Compound & Symmetry & Case & Functional & Remark & Result \\
\hline
α-aluminum(III) oxide & - & nearest-neighbor N_O–Ga_Al pair, charge +2, spin 1/2, about C1 symmetry, nucleus: O with 3 Al at 1.87 to 2.06 Å and 1 Ga at 2.01 Å, 2.54 Å from the atom with the most spin & DD-PBE0 on HSE06 geometries & - & isotropic part of the ¹⁷O hyperfine tensor -7.75 MHz; axial component of the ¹⁷O hyperfine tensor, (A∥ − A_iso)/2 -8.29 MHz; ¹⁷O quadrupolar coupling constant C_Q 2.29 MHz; local spin population from Voronoi analysis 0.047 electrons \\
quartz-type germanium(IV) oxide & - & nearest-neighbor H_i–F_O pair, charge +1, spin 1/2, about C1 symmetry, nucleus: O with 2 Ge at 1.76 Å, 1.76 Å from the atom with the most spin & r2SCAN on HSE06 geometries & this charge is never the stable one; in a test radical the isotropic part was over 25% off the all-electron value & isotropic part of the ¹⁷O hyperfine tensor -60.0 MHz; axial component of the ¹⁷O hyperfine tensor, (A∥ − A_iso)/2 -19.5 MHz \\
HfZrO4 & Pc & Sc on Hf's site next to Ti on Hf's site, polar orthorhombic phase, Hf and Zr in alternate (001) planes, charge 0, spin 1/2, about C1 symmetry, nucleus: O with 1 Sc at 2.16 Å, 1 Ti at 2.16 Å, 1 Zr at 2.28 Å and 2 O at 2.40 to 2.48 Å, with the most spin & r2SCAN on HSE06 geometries & a lower, rearranged state exists; in a test radical the isotropic part was over 25% off the all-electron value & isotropic part of the ¹⁷O hyperfine tensor -90.1 MHz; axial component of the ¹⁷O hyperfine tensor, (A∥ − A_iso)/2 -108 MHz \\
monoclinic hafnium(IV) oxide & P2_1/c & nearest-neighbor Nb_Hf–Lu_Hf pair, charge +1, spin 1/2, about C1 symmetry, nucleus: O with 1 Nb at 1.89 Å, 1 Hf at 2.21 Å and 1 Lu at 2.21 Å, 2.85 Å from the atom with the most spin & r2SCAN on HSE06 geometries & in a test radical the isotropic part was over 25% off the all-electron value & isotropic part of the ¹⁷O hyperfine tensor -6.79 MHz; axial component of the ¹⁷O hyperfine tensor, (A∥ − A_iso)/2 -5.58 MHz \\
tetragonal strontium titanium trioxide & - & Au_Ti center, charge -2, spin 1/2, about C1 symmetry, nucleus: O with 1 Ti at 1.84 Å, 1 Au at 2.10 Å and 4 Sr at 2.59 to 2.97 Å, 2.1 Å from the atom with the most spin, mean of 4 alike & PBEsol on HSE06 geometries & this charge is never the stable one; some of the distortion may be the host's own & isotropic part of the ¹⁷O hyperfine tensor -67.6 MHz; axial component of the ¹⁷O hyperfine tensor, (A∥ − A_iso)/2 -14.3 MHz; ¹⁷O quadrupolar coupling constant C_Q -3.79 MHz; local spin population from Voronoi analysis 0.093 electrons \\
HfSiO4 & I41/amd & Al on Si's site next to La on Hf's site, charge -1, spin 1/2, about C1 symmetry, nucleus: O with 1 Si at 1.64 Å and 2 Hf at 2.13 to 2.27 Å, 2.59 Å from the atom with the most spin & PBEsol on HSE06 geometries & - & isotropic part of the ¹⁷O hyperfine tensor -10.3 MHz; axial component of the ¹⁷O hyperfine tensor, (A∥ − A_iso)/2 -4.37 MHz; ¹⁷O quadrupolar coupling constant C_Q 3.04 MHz; local spin population from Voronoi analysis 0.026 electrons \\
InGaZnO4 (indium gallium zinc oxide) & P2/m & Au_Ga center, Ga and Zn ordered in rows, charge -1, spin 1/2, about Cs symmetry, nucleus: O with 1 Ga at 1.91 Å, 2 Zn at 2.03 Å and 1 Au at 2.14 Å, 2.14 Å from the atom with the most spin & r2SCAN on HSE06 geometries & in a test radical the isotropic part was over 25% off the all-electron value & isotropic part of the ¹⁷O hyperfine tensor -51.0 MHz; axial component of the ¹⁷O hyperfine tensor, (A∥ − A_iso)/2 -18.6 MHz \\
rutile titanium(IV) oxide & - & nearest-neighbor F_O–F_O pair, charge +1, spin 1/2, about C1 symmetry, nucleus: O with 3 Ti at 1.86 to 2.02 Å, 2.02 Å from the atom with the most spin & PBEsol on HSE06 geometries & this charge is never the stable one & isotropic part of the ¹⁷O hyperfine tensor 4.01 MHz; axial component of the ¹⁷O hyperfine tensor, (A∥ − A_iso)/2 -1.71 MHz; local spin population from Voronoi analysis 0.010 electrons \\
monoclinic zirconium(IV) oxide & P2_1/c & S_O center, charge +3, spin 1/2, on the O site with 3 Zr at a mean 2.09 Å, about C1 symmetry, nucleus: O with 3 Zr at 2.06 to 2.17 Å, 2.54 Å from the atom with the most spin & PBEsol on HSE06 geometries & this charge is never the stable one & isotropic part of the ¹⁷O hyperfine tensor -11.0 MHz; axial component of the ¹⁷O hyperfine tensor, (A∥ − A_iso)/2 -14.5 MHz; ¹⁷O quadrupolar coupling constant C_Q -1.29 MHz; local spin population from Voronoi analysis 0.094 electrons \\
monoclinic gallium sesquioxide & - & nearest-neighbor In_Ga–Be_Ga pair, charge +1, spin 1, on the Ga site with 4 O at a mean 1.84 Å and the Ga site with 6 O at a mean 2.00 Å, about C1 symmetry, nucleus: O with 1 Be at 1.73 Å and 2 Ga at 1.93 to 2.11 Å, 2.59 Å from the atom with the most spin & HSE06 & - & isotropic part of the ¹⁷O hyperfine tensor -34.0 MHz; axial component of the ¹⁷O hyperfine tensor, (A∥ − A_iso)/2 -56.7 MHz; ¹⁷O quadrupolar coupling constant C_Q -9.72 MHz; asymmetry parameter η 0.23; local spin population from Voronoi analysis 0.728 electrons; s-orbital spin population in the atom's PAW sphere 0.014 electrons \\
zircon-type ZrSiO4 & - & nearest-neighbor Y_Zr–F_O pair, charge +1, spin 1/2, about C1 symmetry, nucleus: O with 1 Si at 1.67 Å, 1 Zr at 2.20 Å and 1 Y at 2.62 Å, with the most spin & HSE06 & - & isotropic part of the ¹⁷O hyperfine tensor -53.3 MHz; axial component of the ¹⁷O hyperfine tensor, (A∥ − A_iso)/2 -89.8 MHz; ¹⁷O quadrupolar coupling constant C_Q -9.67 MHz; asymmetry parameter η 0.75; local spin population from Voronoi analysis 0.569 electrons; s-orbital spin population in the atom's PAW sphere 0.011 electrons \\
alpha-quartz SiO2 & P3221 & Hf on Si's site next to P on Si's site, charge 0, spin 1/2, about C1 symmetry, nucleus: O with 1 Si at 1.62 Å and 1 P at 1.65 Å, 1.65 Å from the atom with the most spin & r2SCAN on HSE06 geometries & this charge is never the stable one; in a test radical the isotropic part was over 25% off the all-electron value & isotropic part of the ¹⁷O hyperfine tensor -184 MHz; axial component of the ¹⁷O hyperfine tensor, (A∥ − A_iso)/2 -22.0 MHz \\
MgO & Fm-3m & Ga on Mg's site next to N on O's site, charge -1, spin 1/2, about C4v symmetry, nucleus: O with 5 Mg at 2.02 to 2.11 Å and 1 Ga at 2.22 Å, 2.22 Å from the atom with the most spin, mean of 4 alike & r2SCAN on HSE06 geometries & this charge is never the stable one; in a test radical the isotropic part was over 25% off the all-electron value & isotropic part of the ¹⁷O hyperfine tensor -101 MHz; axial component of the ¹⁷O hyperfine tensor, (A∥ − A_iso)/2 -8.57 MHz \\
hexagonal boron nitride & - & nearest-neighbor O_N–B_N pair, at the measured lattice, charge 0, spin 1/2, about C1 symmetry, nucleus: O with 3 B at 1.44 to 1.53 Å, part of the defect, 2.62 Å from the atom with the most spin & r2SCAN on HSE06 geometries & in a test radical the isotropic part was over 25% off the all-electron value & isotropic part of the ¹⁷O hyperfine tensor -2.00 MHz; axial component of the ¹⁷O hyperfine tensor, (A∥ − A_iso)/2 -1.36 MHz \\
wurtzite ZnO & P63mc & Ag on Zn's site next to interstitial Li, charge +1, spin 1/2, about Cs symmetry, nucleus: O with 3 Zn at 1.96 to 2.03 Å and 1 Ag at 2.04 Å, 2.04 Å from the atom with the most spin & PBEsol on HSE06 geometries & - & isotropic part of the ¹⁷O hyperfine tensor -8.33 MHz; axial component of the ¹⁷O hyperfine tensor, (A∥ − A_iso)/2 -20.5 MHz; ¹⁷O quadrupolar coupling constant C_Q -1.40 MHz; local spin population from Voronoi analysis 0.127 electrons \\
bixbyite diindium trioxide & - & As_O center, charge +2, spin 1/2, about C1 symmetry, nucleus: O with 4 In at 2.14 to 2.24 Å, 3.56 Å from the atom with the most spin & r2SCAN on HSE06 geometries & this charge is never the stable one; in a test radical the isotropic part was over 25% off the all-electron value & isotropic part of the ¹⁷O hyperfine tensor -12.7 MHz; axial component of the ¹⁷O hyperfine tensor, (A∥ − A_iso)/2 -6.10 MHz \\
cubic Y2O3 & Ia-3 & Al on Y's site next to interstitial H, charge 0, spin 1/2, on the Y site with 6 O at a mean 2.28 Å, about C1 symmetry, nucleus: O with 4 Y at 2.25 to 2.29 Å, 2.59 Å from the atom with the most spin & DD-PBE0 on HSE06 geometries & this charge is never the stable one & isotropic part of the ¹⁷O hyperfine tensor -11.9 MHz; axial component of the ¹⁷O hyperfine tensor, (A∥ − A_iso)/2 -6.37 MHz; ¹⁷O quadrupolar coupling constant C_Q -0.81 MHz; local spin population from Voronoi analysis 0.036 electrons \\